First-principles data

formula & space group & system & theory & formation energy E$_f$ [eV] \\
\hline
Ni$_3$V$_2$O$_8$ & Cmce, no. 64 & Va$_\text{O}$[0] defect, site 16g at 0.23 0.12 0.5, O-rich & r2SCAN+U & 5.0 \\
Ca6Au5 & Immm & neutral Ca vacancy, site 4g at 0 0.25 0, Ca-rich & r2SCAN & 1.4 \\
CaMn$_2$As$_2$ & P-3m1, no. 164 & v$_\text{Ca}$[0] defect, Ca-rich & r2SCAN & 3.5 \\
MnGa4 & Im-3m & neutral Ga vacancy, Ga-rich & r2SCAN & 1.9 \\
Sr$_9$Sn$_3$O$_2$ & P-3m1, no. 164 & v$_\text{O}$[0] defect, O-rich & r2SCAN & 6.8 \\
ordered Ga$_{0.5}$Al$_{0.5}$Sb & I-42d, no. 122 & v$_\text{Ga}$[0] defect, Ga-rich & r2SCAN+rVV10 & 2.7 \\
Cu$_3$TaSe$_3$S & R3m, no. 160 & v$_\text{Cu}$[0] defect, Cu-rich & r2SCAN & 1.0 \\
Pt$_3$In$_7$ & Im-3m, no. 229 & v$_\text{In}$[0] defect, site 16f at 0.16 0.16 0.16, In-rich & r2SCAN & 1.7 \\
orthorhombic Pd$_2$Sn & - & v$_\text{Pd}$[0] defect, site 4c at 0.17 0.25 0.56, Pd-rich & r2SCAN & 0.9 \\
NiPdF$_6$ & R-3, no. 148 & v$_\text{F}$[0] defect, F-rich & r2SCAN+U & 2.9 \\
alpha-PbO & P4/nmm & neutral Pb vacancy, Pb-rich & r2SCAN+rVV10 & 4.4 \\
monoclinic ZrO$_2$ & P2$_1$/c, no. 14 & v$_\text{O}$[0] defect, site 4e at 0.05 0.74 0.52, O-rich & r2SCAN & 6.5 \\
tetragonal Ba$_2$YCu$_3$O$_6$ & - & v$_\text{O}$[0] defect, site 4i at 0 0.5 0.12, O-rich & r2SCAN & 2.9 \\
Sr3SiO5 & P4/ncc & neutral O vacancy, site 16g at 0.09 0.65 0.41, O-rich & r2SCAN & 6.2 \\
La$_2$W$_2$O$_9$ & P-1, no. 2 & v$_\text{O}$[0] defect, site 2i at 0.36 0.2 0.05, O-rich & r2SCAN & 5.0 \\
BiMnVO$_5$ & P-1, no. 2 & Va$_\text{Mn}$[0] defect, Mn-rich & r2SCAN+U & 4.5 \\